[DFT-r2SCAN] Ti5MoSe8 in P1, far pair: closest separation of the Mo atom pair = 4.721 angstrom
[DFT-r2SCAN] monoclinic Hf₁₀MoGe₅ in Pm, middle pair: closest separation of the Mo atom pair = 4.146 angstrom
[DFT-r2SCAN] monoclinic Ta₉MoNb₂C₆ in Cm, close pair: closest separation of the Mo atom pair = 3.067 angstrom
[DFT-r2SCAN] Ti4MoRh11 in Ama2, far pair: closest separation of the Mo atom pair = 4.723 angstrom
[DFT-r2SCAN] orthorhombic MoGe₅N₈ in Pmma, close pair: closest separation of the Mo atom pair = 2.875 angstrom
[DFT-r2SCAN] Sc7MoN8 in P4/mmm, far pair: closest separation of the Mo atom pair = 4.441 angstrom